Calculated properties

We ran HSE06 on Cu2AlBSe4 in I-4 and found that its HSE06 frequency of the strongest IR mode is 568 1/cm, its maximum IR mode intensity calculated with HSE06 is 658 km/mol per formula unit, its summed intensity of all IR-active modes per unit volume with the HSE06 hybrid functional is 12.45 km/mol per Å³, its fraction of the total IR intensity in the strongest line (HSE06) is 34 % and its frequency of the highest optical mode at Γ calculated with the HSE06 hybrid functional, neglecting LO–TO splitting is 568 1/cm. We ran HSE06 on Y2Hf2O7 pyrochlore and found that its HSE06 frequency of the strongest IR mode is 305 1/cm, its maximum IR mode intensity calculated with HSE06 is 5682 km/mol per formula unit, its summed intensity of all IR-active modes per unit volume with the HSE06 hybrid functional is 78.85 km/mol per Å³, its fraction of the total IR intensity in the strongest line (HSE06) is 51 % and its frequency of the highest optical mode at Γ calculated with the HSE06 hybrid functional, neglecting LO–TO splitting is 806 1/cm. We ran HSE06 on InAlTe3 in Cc (remark: with a line 91% as strong at 351 cm⁻¹) and found that its HSE06 frequency of the strongest IR mode is 255 1/cm.